DFT results

DFT-r2SCAN gives Co4Ti3Ni [Im-3m] (remark: without LO-TO splitting) a highest optical phonon frequency at Γ of 327 cm-1.
r2SCAN+rVV10 predicts that LaIrNi [Imma] has a ΔHf of -0.6 eV per atom.
vdW-DF3-opt1 predicts that SrMgS2O8 [R-3] has a cell volume per atom of 11 Å³/atom.
DFT-PBEsol predicts that Ag2PbI4 [C2/m] (remark: without LO-TO splitting) has a highest optical phonon frequency at Γ of 134 cm-1.
DFT (LDA) predicts that Cs2K2OI2 [I4/mmm] (remark: doubtful: it includes the strain energy of another functional's geometry) has a ΔHf of -1.6 eV per atom.
DFT-PBEsol predicts that Y3Sc3RhSi2 [P-62m] has a ΔHf of -0.7 eV per atom.
DFT-PBEsol predicts that K2LaBiS4 [P2/m] has a ΔHf of -1.4 eV per atom.
MACE-MPA-0 (machine-learned potential) gives HfZrPt2Ga4 [Amm2] (at 8 GPa) a frequency of the lowest Γ-point optical mode (negative values denote imaginary frequencies) of 77.37 cm-1.